DFT results

AgHg$_{2}$AlSe$_{4}$ (space group I$\bar{4}$2m) was studied in r²SCAN+SOC, where its valence-band Δ$_{SO}$ equals 0.22 eV, its valence-band spin-splitting energy equals 21 meV, its valence-band spin-splitting strength α$_{v}$ equals 0.27 eV Å, its SOC-induced conduction-band spin splitting equals 0.00 meV and its conduction band spin splitting parameter α$_{c}$ equals 0.21 eV Å.
Mn$_{3}$AlC$_{2}$ (space group P6$_{3}$/mmc) was studied in DFT-r2SCAN (remark: metallic, and in good metals electrons carry most of the heat), where its ratio of bulk to shear moduli (K/G) equals 1.52, its longitudinal sound velocity equals 7.67 km s⁻¹, its transverse wave speed c$_{T}$ equals 4.55 km s⁻¹, its Debye velocity equals 5.04 km s⁻¹, its Debye characteristic temperature equals 685 K and its minimum lattice thermal conductivity κ$_{min}$ equals 1.9 W/m-K.
Li5BrCl4 (space group C2/m) was studied in r²SCAN+SOC, where its valence-band spin-splitting energy equals 0.00 meV, its valence-band spin-splitting strength α$_{v}$ equals 0.00 eV Å, its SOC-induced conduction-band spin splitting equals 0.00 meV and its conduction band spin splitting parameter α$_{c}$ equals 0.00 eV Å.
Within DFT-r2SCAN, Mo$_{5}$B$_{3}$ (space group I4/mcm) is found to have a density of states at the Fermi energy of 0.48 per eV per atom.
Tl$_{2}$PaBr$_{4}$Cl$_{2}$ (space group C2/m) was studied in r²SCAN+rVV10 shifted to the HSE06 gap, where its optical absorption edge at 1 μm⁻¹ (direct transitions only) equals 3.82 eV, its calculated excess of the optical onset over the energy gap equals 1.06 eV, its optical absorption edge at 10 μm⁻¹ (direct transitions only) equals 5.78 eV, its coefficient of direct absorption for 589 nm light equals 0.00 per μm and its ideal solar cell efficiency for a 0.5 μm thick absorber with direct absorption only equals 1.7 %.
Within r²SCAN+rVV10, FrTlS$_{4}$ (space group P1) is found to have an electric field gradient V$_{zz}$ at Fr of 9.02 ×10²¹ V/m², a (V$_{xx}$ − V$_{yy}$)/V$_{zz}$ at the Fr site of 0.76, an electric field gradient V$_{zz}$ at Tl of -18.1 ×10²¹ V/m² and a (V$_{xx}$ − V$_{yy}$)/V$_{zz}$ at the Tl site of 0.28.
Within r²SCAN+rVV10, AgMnTe3 (space group R-3) is found to have an enthalpy of formation of -0.18 eV atom⁻¹.
Li$_{2}$InBr$_{3}$ (space group P$\bar{4}$m2) was studied in r²SCAN+rVV10, where its cell volume per atom equals 26.5 Å³/atom.